TaVSbTe6 (P3); r²SCAN+rVV10; formation energy per atom -0.32 eV/atom
LaMoS$_{3}$ (Pnma, orthorhombic); r²SCAN+rVV10; formation energy per atom -1.67 eV/atom
β-SrCN$_{2}$ (R-3m, rhombohedral); r²SCAN; ρ 3.08 g cm⁻³; energy relative to competing phases -415 meV per atom; cohesion energy 5.73 eV/atom
C$_{2}$OF$_{6}$ (C2, monoclinic); optB86b-vdW; average volume per atom 12.2 Å³/atom
KNa$_{2}$Sc$_{2}$TiSe$_{6}$ (C2/m, monoclinic); PBEsol+DMFT at 600 K with a fixed double counting; relative DMFT spectral weight of the magnetic ions at the poorer gap edge (taken as 0 for no gap or a gap set by a wide band) 0.00 %
Y$_{2}$AgCuO$_{4}$ (Pmm2, orthorhombic); r²SCAN; formation energy per atom -2.54 eV/atom
Sr$_{2}$YAlO$_{5}$ (P4/mmm, tetragonal); r²SCAN; calculated bandgap 3.81 eV
Sr$_{2}$ZrSe$_{4}$ (P2$_{1}$/c, monoclinic); r²SCAN; net magnetic moment μ 0.00 μB per atom